B3LYP-D4/C-PCM run on intermediate in aqueous H2O2 oxidation of the Si-Si bond of Si(SiH3)(OH)2-SiH3, a silicon cluster model, 1 further explicit water, etchant at 1 mol/L, multistep oxidation; at this point: adduct finished: Si-Si distance (bond to the leaving group) = 2.415 Å
B3LYP-D4/C-PCM run on the third transition state in the aqueous cleavage of the Si-Si bond of SiH2-SiH2 in the ring SiH2(SiH2)4 (a cluster model of amorphous silicon) by OH⁻, 3 further explicit waters, etchant at 1 mol/L, associative path; at this point: H transfer finished: Si-Si distance (bond to the leaving group) = 4.022 Å, magnitude of the imaginary frequency = 1063 cm-1